We ran N12 on tetragonal Ti-Ru-Ir compound Ti3Ru2Ir in P4/mmm and found that its density of states N(E) averaged over approximately EF ± 0.2 eV is 0.711 states/eV per atom.
We ran DFT-r2SCAN on tetragonal palladium nickel germanide (PdNiGe) in P4/nmm (uniaxial strain ε = +1.5% along [110]) and found that its density of states N(E) averaged over approximately EF ± 0.2 eV is 0.165 states/eV per atom, its strain energy per atom is 1.823 meV per atom and its uniaxial normal stress (compression negative) is 2.818 GPa.
When tetragonal Zr-Nb-Pd compound Zr2Nb2Pd in I4/mmm is calculated with DFT (LDA), the density of states N(E) averaged over approximately EF ± 0.2 eV is 0.939 states/eV per atom.
We ran TM on cubic Ta-Pd-Cu compound TaPdCu4 in F-43m and found that its density of states N(E) averaged over approximately EF ± 0.2 eV is 0.579 states/eV per atom.
We ran PBEsol+SOC on tetragonal Ti-Ta-Cd compound TiTaCd2 in P4/mmm and found that its density of states N(E) averaged over approximately EF ± 0.2 eV is 0.899 states/eV per atom, its largest local magnetic moment (spin contribution) is 0.685 Bohr magnetons and its maximum absolute site-resolved orbital moment m_orb is 0.012 Bohr magnetons.
When TaRh5 in Cmmm is calculated with WC, the density of states N(E) averaged over approximately EF ± 0.2 eV is 0.821 states/eV per atom.
When VSiO2 in R-3m is calculated with r2SCAN+SOC, the density of states N(E) averaged over approximately EF ± 0.2 eV is 0.617 states/eV per atom.
When orthorhombic Zn-Ag compound Zn3Ag in Cmmm (in the Cd3Ag lattice) is calculated with DFT-HSE06, the density of states N(E) averaged over approximately EF ± 0.2 eV is 0.299 states/eV per atom and the Fermi velocity averaged over the Fermi surface is 11.57 10⁵ m/s.
When cubic Mn-Pd compound Mn3Pd in Pm-3m is calculated with DFT-PBEsol, the density of states N(E) averaged over approximately EF ± 0.2 eV is 1.252 states/eV per atom, the Fermi velocity averaged over the Fermi surface is 3.250 10⁵ m/s, the near-EF spin polarization is 16.37 % and the largest local magnetic moment (spin contribution) is 0.481 Bohr magnetons.
When TiTaWGa in F-43m (on the lattice of TiTaWAl) is calculated with SCAN+rVV10 (remark: doubtful: the average over energy may be far from the value at the Fermi level itself, and can even change the other way), the density of states N(E) averaged over approximately EF ± 0.2 eV is 0.367 states/eV per atom.
We ran DFT (LDA) on tetragonal Sc-Cu-Ga compound ScCu2Ga in P4/mmm and found that its density of states N(E) averaged over approximately EF ± 0.2 eV is 0.467 states/eV per atom and its Fermi velocity averaged over the Fermi surface is 5.102 10⁵ m/s.
We ran r2SCAN+D3(BJ) on trigonal barium disilicide (at 0.5 GPa) and found that its density of states N(E) averaged over approximately EF ± 0.2 eV is 0.306 states/eV per atom and its Fermi velocity averaged over the Fermi surface is 5.817 10⁵ m/s.